With DFT (r2SCAN), we obtain for Cu$_{5}$Ga$_{2}$Zn$_{2}$ (space group C2/m) a plasma frequency ω$_{p}$ of 7.05 eV, a Fermi velocity v$_{F}$ (rms) of 9.73 ×10⁵ m/s, a λ × ρ$_{0}$ of 10.1 ×10⁻¹⁶ Ω m², a smallest principal plasma frequency of 6.10 eV, a ħω_p (max) of 7.91 eV and a product of resistivity and electron mean free path along the most favourable axis of 8.39 ×10⁻¹⁶ Ω m².

Calculations on SrCaCuAu (space group Amm2) with DFT (r2SCAN) yield a K$_{0}$ of 40 GPa.

Calculations on CoPt$_{2}$Rb$_{2}$Se$_{4}$ (space group C2/m) with r2SCAN+rVV10 yield an electron DOS effective mass of 3.2 m_0, an effective density of states for electrons at T = 300 K of 1.4e+20 per cm³, an energy separation to the next conduction band of the same spin of 0.17 eV, a hole eff. mass of 12 m_0, a valence-band density-of-states effective mass of 10 m_0 and an effective DOS N$_{v}$ (T = 300 K) of 8.4e+20 per cm³.

Calculations on CsPbSe$_{4}$V (space group P2$_{1}$/m) with r2SCAN+rVV10 yield an electron occupation of the 5p subshell per cesium atom of 6.0, a barycentre of the filled part of the Cs 5p band referenced to the valence band edge E$_{v}$ of -7.74 eV, an electron occupation of the 6s subshell per lead atom of 1.9, a barycentre of the filled part of the Pb 6s band referenced to the valence band edge E$_{v}$ of -6.86 eV, an electron occupation of the 6p subshell per lead atom of 1.5 and an electron occupation of the 3d subshell per vanadium atom of 3.8.